DFT results

Q: What does r2SCAN give for BaSrTiSnO₆ (F4̄3m) (remark: doubtful: the cell and its end members may not have kept one structure)?
A: The energy of mixing from Ba2TiSnO6 and Sr2TiSnO6 in the Fm-3m structure is 5.371 meV/atom.